The neutral V_Au defect in AgAuMg2 (space group No. 123) (32-atom supercell) was studied in optB88-vdW, where its density of states within about 0.4 eV of the Fermi energy equals 0.272 states/eV per atom.
A neutral Rh-on-Zn antisite in BaRh2Zn (space group R3m) (32-atom cell) was studied in PBEsol, where its density of states within about 0.4 eV of the Fermi energy equals 0.863 states/eV per atom.
In2Mg6Pt (space group No. 157) was studied in rev-vdW-DF2, where its density of states within about 0.4 eV of the Fermi energy equals 0.349 states/eV per atom.
Cu2GaPt5 (space group No. 55) was studied in r²SCAN+rVV10+SOC, where its density of states within about 0.4 eV of the Fermi energy equals 0.610 states/eV per atom.
The Cu_Co defect in CoZn4Zr (space group No. 51) (25% Cu substitution) was studied in HSEsol, where its density of states within about 0.4 eV of the Fermi energy equals 0.338 states/eV per atom.
W substituting for Ti (site 3 of 3) in Ti5B6 (space group Cmmm) (1 in 20) was studied in MS-B86bl (remark: doubtful: the average over energy may be far from the value at the Fermi level itself, and can even change the other way), where its density of states within about 0.4 eV of the Fermi energy equals 0.402 states/eV per atom.
The neutral V_Co defect in Al3Co2Pd (space group No. 123) (24-atom supercell) was studied in SCAN, where its density of states within about 0.4 eV of the Fermi energy equals 0.408 states/eV per atom.
The Lu_Y defect in CuGa4Pt3Y2 (space group No. 21) (1/6 substitution) was studied in r2SCAN, where its density of states within about 0.4 eV of the Fermi energy equals 0.486 states/eV per atom.
Mg4NbPd5 (space group P4/mmm) was studied in LAK, where its density of states within about 0.4 eV of the Fermi energy equals 0.382 states/eV per atom.
Within HSE06, the Hf_Ni defect in perovskite LaNiO3 (space group No. 167) (12.5% Hf substitution) is found to have a density of states within about 0.4 eV of the Fermi energy of 0.135 states/eV per atom.
ZrTi2TaGe2 (space group P4mm) was studied in rev-vdW-DF2, where its density of states within about 0.4 eV of the Fermi energy equals 0.708 states/eV per atom.
The F_N defect (next to 3 Mo and 3 Ru) in Mo2N4RuTi (space group No. 164) (1/16 substitution) was studied in r2SCAN, where its density of states within about 0.4 eV of the Fermi energy equals 0.516 states/eV per atom.
Ni substituting for Co in TiCoSi (space group P-62m) (1 in 9) was studied in HSE06, where its density of states within about 0.4 eV of the Fermi energy equals 0.339 states/eV per atom.
Within r2SCAN, Se substituting for Te (next to 6 Te) in PbTe3 (space group P4/nmm) (1 in 24) is found to have a density of states within about 0.4 eV of the Fermi energy of 0.410 states/eV per atom.
Ti2IrPdCu2Al2 (space group P-4m2) was studied in HSE06, where its density of states within about 0.4 eV of the Fermi energy equals 0.405 states/eV per atom.
Within GAM, W substituting for Nb in NbAu (space group Cmme) (1 in 16) is found to have a density of states within about 0.4 eV of the Fermi energy of 0.663 states/eV per atom.